First-principles data

Calculations on ordered In$_{0.6}$Al$_{0.4}$P$_{0.6}$Sb$_{0.4}$ (Imm2) (uniaxial strain ε = +0.5% along [100]) with GW (G₀W₀@HSE06) yield a computed min. direct gap of 1.314 eV.
Calculations on Nb4Co3Ni3Cu2 (Pm) (+1.6% biaxial strain in the (001) plane) with TASK yield a computed E$_{gap}$ of 0.0 eV.
With DFT (r2SCAN), we obtain for ordered Cd$_{0.5}$Hg$_{0.5}$Se (R$\bar{3}$m) a near-Fermi-level density of states (DOS, window half-width ≈ 0.4 eV) of 0.377 states/eV per atom and a relative energy E$_{rel}$ (reference: P4/mmm ordering) of 17.36 meV atom⁻¹.
Calculations on Cs$_2$CdSi (Cmcm) (lattice fixed to that of Cs$_2$ZnSi) with DFT (LDA) (remark: doubtful: the gap is so narrow that the bands may be crossed or inverted) yield a computed min. direct gap of 0.132 eV.
With PBEsol+DMFT, we obtain for Mn$_2$Cu$_9$Sb (P4/mmm) a maximum long-time d-shell magnetic moment in the paramagnetic phase of 3.597 μB and a largest unscreened (instantaneous) d-shell local moment of 3.712 μB.
Calculations on Ta5WMn4 (P4/mmm) (at 12 GPa) with r²SCAN+rVV10 yield a near-Fermi-level density of states (DOS, window half-width ≈ 0.2 eV) of 0.464 states/eV per atom.
Calculations on a nanosheet of ordered W$_{0.5}$Mo$_{0.5}$S$_{1.5}$Se$_{0.5}$ (uniaxial strain of -2% in the sheet plane, transverse to the shortest primitive vector) with HISS yield a computed min. direct gap of 2.326 eV, a hole effective mass (harmonic mean over directions) of 0.414 m_e, an E$_{strain}$ of 5.678 meV atom⁻¹ and a 2D uniaxial stress σ (positive in tension) of -3.180 N/m.
With HISS, we obtain for Ti$_2$Nb$_2$CrN$_5$ (R$\bar{3}$m) (ordering with R$\bar{3}$m symmetry, 14% of pairs unlike) a magnetization M of 0.2 Bohr magnetons per atom.
Calculations on C4H6AuF6N2P (Pa-3) (-1% uniaxial strain along [110]) with rVV10 yield a tension-positive uniaxial stress of -0.170 GPa.
Calculations on Zr3NiO (Cmcm) (+1.5% biaxial strain in the (010) plane) with DFT (r2SCAN) yield a V/N of 16 A^3/atom.
Calculations on Mg2Ti2Ir2InAl (P-4m2) (-0.5% biaxial strain in the (001) plane) with MVS yield a hole effective mass (harmonic mean over directions) of 0.680 m_e and a median optical transition energy E$_{med}$ of 2.797 eV.
With DFT (r2SCAN), we obtain for PbSnZn$_2$Se$_4$ (R3m) a lattice constant a of 4.007 angstrom, a unit-cell parameter c of 40.14 angstrom, a ρ of 6.896 g/cc and a mean nearest-neighbour (NN) spacing of 2.812 angstrom.